amorphous Si2N2O with 1.7 NH2, 3.4 OH and 3.4 NH per nm², surface O atom (bonded to Si, and to Al of the adsorbate; accepting an H bond from N; 0.4 Å below the adsorbate-free surface's top heavy atom) beside intact adsorbed AlCl3, coverage 0.85 per nm² by r2SCAN on r2SCAN+rVV10 geometries (remark: one small patch, and a learned potential made the glass; the surface is metastable, as it has a lower form; a bond of the surface opens) -> Bader effective charge of oxygen in the ground state -1.62 e, q_Bader(O) with the core hole (hole charge included) -0.91 e
low-cristobalite SiO2 (101) facet terminated by single silanols at 4.9/nm², O atom (in CH5O3Si; bonded to 2 O) of the adsorbed product of the step O-SiH2Me* + O3 → O-SiHMe(OOOH)* (earlier: SiH3Me binds at O-H and loses H as H2), adsorption density 0.61 nm⁻² by r2SCAN on r2SCAN+rVV10 geometries (remark: the product may have lower forms; less sure, as electrons probably drifted into a level that the hole pulls down) -> q_Bader(O) with the core hole (hole charge included) 0.05 e, gain in QTAIM electron population of the adsorbate due to the core hole (exaggerates the charge transfer) 0.10
(0001)-oriented hexagonal La2O3 with a hydroxylated surface carrying 10.0 OH sites per nm², surface O atom (bonded to 3 La, and to C of the adsorbate; 0.3 Å below the adsorbate-free surface's top heavy atom) beside intact adsorbed acetylacetone (enol), adsorption density 0.83 nm⁻² by r2SCAN on r2SCAN+rVV10 geometries (remark: one of several forms of this termination; the surface is metastable, as it has a lower form; at best metastable, as a reacted form is lower; a bond of the surface opens; a little less sure, as it converged slowly) -> q_Bader(O) with the core hole (hole charge included) -0.77 e
bixbyite In2O3, carbon atom occupying an oxygen lattice site adjacent to a zinc atom occupying an indium lattice site, charge +3, on the In site with 6 O at 2.13 to 2.23 Å, atom: O with 1 C at 1.29 Å and 2 In at 2.28 to 2.35 Å, 1.3 Å from the defect by r²SCAN -> ground-state partial charge on oxygen from Bader analysis -1.30 e, change in O Bader charge relative to the perfect crystal -0.01 e
α-Al2O3, germanium atom occupying an aluminum lattice site adjacent to a hafnium atom occupying an aluminum lattice site, net charge -2 e by r²SCAN -> average Bader charge of 3 O atoms 6.1 Å from the defect center -1.66 e
beta-Ga2O3 [C2/m], Be on Ga's site next to S on O's site, charge +1, on the Ga site with 4 O at 1.84 to 1.87 Å and the O site with 3 Ga at 1.84 to 1.94 Å by r²SCAN -> net atomic charge from Bader analysis for one O atom 4.0 Å from the center of the defect -1.30 e, net atomic charge from Bader analysis for one O atom 4.1 Å from the center of the defect -1.30 e, net atomic charge from Bader analysis for one Ga atom 4.4 Å from the center of the defect 1.95 e, net atomic charge from Bader analysis for one O atom 5.3 Å from the center of the defect -1.28 e
amorphous Ta2O5 with 4.7 OH groups/nm², surface O atom (bonded to 2 Ta, and to Ti of the adsorbate; 2.9 Å below the adsorbate-free surface's top heavy atom) beside the adsorbed product of the step O-Ti(NMe2)3* + H2O → O-Ti(NMe2)2(OH)* + HNMe2 (earlier: Ti(NMe2)4 binds at O-H and loses NMe2 as HNMe2), adsorption density 0.79 nm⁻² by r2SCAN on r2SCAN+rVV10 geometries (remark: one small patch, and a learned potential made the glass; the surface is metastable, as it has a lower form; the product may have lower forms) -> Bader effective charge of oxygen in the ground state -1.25 e, q_Bader(O) with the core hole (hole charge included) -0.78 e
monoclinic ZrO2 [P21/c], Sr on Zr's site next to interstitial F, charge -3 by r²SCAN -> net atomic charge from Bader analysis for one O atom 2.1 Å from the center of the defect -1.28 e, net atomic charge from Bader analysis for one O atom 2.2 Å from the center of the defect -1.27 e, Bader charge of one O atom 2.7 Å from the defect center (lower value of the 2 types at that distance) -1.36 e, Bader charge of one O atom 2.7 Å from the defect center (higher value of the 2 types at that distance) -1.29 e, net atomic charge from Bader analysis for one Zr atom 2.8 Å from the center of the defect 2.64 e, net atomic charge from Bader analysis for one O atom 2.9 Å from the center of the defect -1.30 e
hydroxylated wurtzite ZnO(0001), with 5.6 bridging OH per nm², surface O atom (bonded to Zn, and to Ta of the adsorbate; accepting an H bond from O; 0.6 Å above the adsorbate-free surface's top heavy atom) beside reacted TaCl5 (split into Cl4Ta (on O and Zn) and Cl (on Zn)), coverage 0.92 per nm² by r2SCAN on r2SCAN+rVV10 geometries (remark: the slab has an unscreened polarization field; other products may be lower) -> Bader effective charge of oxygen in the ground state -1.11 e, q_Bader(O) with the core hole (hole charge included) -0.71 e
monoclinic HfO2, scandium atom occupying a hafnium lattice site adjacent to a tantalum atom occupying a hafnium lattice site, net charge 0 e by r²SCAN -> average Bader charge of 2 O atoms 3.1 Å from the defect center -1.35 e, net atomic charge from Bader analysis for one Hf atom 3.3 Å from the center of the defect 2.65 e, net atomic charge from Bader analysis for one O atom 3.3 Å from the center of the defect -1.33 e, net atomic charge from Bader analysis for one O atom 3.4 Å from the center of the defect -1.35 e, net atomic charge from Bader analysis for one O atom 3.8 Å from the center of the defect -1.33 e, net atomic charge from Bader analysis for one O atom 3.9 Å from the center of the defect -1.35 e
Si(100)-(2×1), with one NH2 and one H on each dimer, and every NH2 on the same side of the row, O atom (in C5H2F6O2; bonded to C, and to Si of the surface; accepting an H bond from O) of reacted hexafluoroacetylacetone (enol) (inserted into a surface Si-Si bond), coverage 0.85 per nm² by r2SCAN on r2SCAN+rVV10 geometries (remark: other products may be lower) -> Bader effective charge of oxygen in the ground state -1.39 e, q_Bader(O) with the core hole (hole charge included) -0.83 e, gain in QTAIM electron population of the adsorbate due to the core hole (exaggerates the charge transfer) 0.28
bare Pnma-NiSi(010) (shortest cell edge along b), O atom (bonded to C; O-C 1.16 Å; one of 3 alike) of intact adsorbed Ni(CO)4, adsorption density 0.89 nm⁻² by r2SCAN on r2SCAN+rVV10 geometries (remark: the thin slab distorts; the surface is metastable, as it has a lower form; partly dissociated, with a bond stretched by over 18%; at best metastable, as a reacted form is lower) -> Bader effective charge of oxygen in the ground state -1.14 e, q_Bader(O) with the core hole (hole charge included) -0.75 e, gain in QTAIM electron population of the adsorbate due to the core hole (exaggerates the charge transfer) 0.96, range (max − min) of O 1s shifts over like atoms in the initial-state approximation 0.37 eV
NH-terminated TiN(111) (1 ML of NH on the sites of the next N layer), O atom (bonded to Ru, and to Ti of the surface; one of 2 alike) of intact adsorbed RuO4, adsorption density 1.08 nm⁻² by r2SCAN on r2SCAN+rVV10 geometries (remark: an idealized termination; a bond of the surface opens) -> Bader effective charge of oxygen in the ground state -0.92 e, q_Bader(O) with the core hole (hole charge included) -0.65 e, gain in QTAIM electron population of the adsorbate due to the core hole (exaggerates the charge transfer) 0.84
cubic Y2O3 [Ia-3], calcium atom occupying an yttrium lattice site adjacent to a fluorine atom occupying an oxygen lattice site, net charge 0, on the yttrium lattice site with 6 Y–O bonds of 2.28 Å by r²SCAN -> average Bader charge of 2 O atoms 3.7 Å from the defect center -1.47 e, average Bader charge of 2 Y atoms 4.4 Å from the defect center 2.19 e, net atomic charge from Bader analysis for one O atom 5.2 Å from the center of the defect -1.46 e
ordered Hf0.5Zr0.5O2 [Pc], magnesium atom occupying a hafnium lattice site adjacent to a tungsten atom occupying a hafnium lattice site, polar orthorhombic phase, Hf and Zr in alternate (001) planes, charge 0, atom: O with 1 W at 1.79 Å, 1 Zr at 2.33 Å and 1 Mg at 2.44 Å, 1.8 Å from the defect by r²SCAN -> ground-state partial charge on oxygen from Bader analysis -1.08 e, change in O Bader charge relative to the perfect crystal 0.24 e
W(110) slab with a p(2×1) array of O adatoms in threefold-coordinated hollows (½ monolayer), O atom (in O2Ru; bonded to Ru, and to 3 W of the surface) of reacted RuO4 (split into O2Ru (on W) and 2 × O (on W)), adsorption density 0.88 nm⁻² by r2SCAN on r2SCAN+rVV10 geometries (remark: other products may be lower) -> Bader effective charge of oxygen in the ground state -1.09 e, q_Bader(O) with the core hole (hole charge included) -0.74 e, gain in QTAIM electron population of the adsorbate due to the core hole (exaggerates the charge transfer) 0.72
amorphous InGaZnO4 with 6.9 OH groups/nm², O atom (in C4H11O3Si; bonded to H and Si; accepting an H bond from O, donating an H bond to O) of the adsorbed product of the step O-Si(OEt)3* + H2O → O-Si(OH)(OEt)2* + EtOH (earlier: Si(OEt)4 binds at O-H and loses OEt as EtOH), adsorption density 0.86 nm⁻² by r2SCAN on r2SCAN+rVV10 geometries (remark: one small patch, and a learned potential made the glass; the surface is metastable, as it has a lower form; the product may have lower forms) -> Bader effective charge of oxygen in the ground state -1.51 e, q_Bader(O) with the core hole (hole charge included) -1.08 e, gain in QTAIM electron population of the adsorbate due to the core hole (exaggerates the charge transfer) 0.18
Pt(111) (clean surface), O atom (bonded to 3 Pt of the surface) of reacted O3 (split into O2 (on Pt) and O (on Pt)), adsorption density 0.94 nm⁻² by r2SCAN on r2SCAN+rVV10 geometries (remark: other products may be lower) -> Bader effective charge of oxygen in the ground state -0.71 e, q_Bader(O) with the core hole (hole charge included) -0.60 e, gain in QTAIM electron population of the adsorbate due to the core hole (exaggerates the charge transfer) 0.90
RuO2 [P4_2/mnm], rutile structure by r²SCAN -> Bader atomic charge on O, site with 3 Ru neighbours -0.92 e, Bader atomic charge on Ru, site with 6 O neighbours 1.84 e
Co(0001) (clean surface), O atom (bonded to 3 Co of the surface) of the adsorbed product of the step OMe* → O* + CH3* (earlier: OMe is adsorbed alone), adsorption density 1.19 nm⁻² by r2SCAN on r2SCAN+rVV10 geometries (remark: the product may have lower forms) -> Bader effective charge of oxygen in the ground state -0.97 e, q_Bader(O) with the core hole (hole charge included) -0.71 e, local spin magnetic moment on O in the ground state 0.21 μB, local spin magnetic moment on O in the core-hole state 0.10 μB, gain in QTAIM electron population of the adsorbate due to the core hole (exaggerates the charge transfer) 0.76
4H-SiC [P63mc], Ga on Si's site next to interstitial O, 4H polytype, charge +1, on the Si site with 4 C at 1.88 to 1.89 Å and the C site with 4 Si at 1.88 to 1.90 Å, atom: O with 1 C at 1.31 Å, 1 Si at 1.69 Å and 1 Ga at 2.08 Å, part of the defect by r²SCAN -> ground-state partial charge on oxygen from Bader analysis -1.44 e
bare C54-TiSi2(001), O atom (bonded to C; O-C 1.14 Å) of intact adsorbed Mo(CO)6, coverage 0.64 per nm² by r2SCAN on r2SCAN+rVV10 geometries (remark: the thin slab distorts; the surface is metastable, as it has a lower form; at best metastable, as a reacted form is lower) -> Bader effective charge of oxygen in the ground state -1.14 e, q_Bader(O) with the core hole (hole charge included) -0.74 e, gain in QTAIM electron population of the adsorbate due to the core hole (exaggerates the charge transfer) 0.85
rutile TiO2, aluminum atom occupying a titanium lattice site adjacent to a magnesium atom occupying a titanium lattice site, charge -3, atom: O with 1 Ti at 1.79 Å, 1 Al at 1.87 Å and 1 Mg at 2.03 Å, 1.9 Å from the defect by r²SCAN -> ground-state partial charge on oxygen from Bader analysis -1.30 e, change in O Bader charge relative to the perfect crystal -0.13 e
Cu(111) (clean surface), O atom (bonded to P, and to Cu of the surface) of intact adsorbed PO(OMe)3, adsorption density 1.14 nm⁻² by r2SCAN on r2SCAN+rVV10 geometries -> Bader effective charge of oxygen in the ground state -1.47 e, q_Bader(O) with the core hole (hole charge included) -0.86 e, gain in QTAIM electron population of the adsorbate due to the core hole (exaggerates the charge transfer) 0.33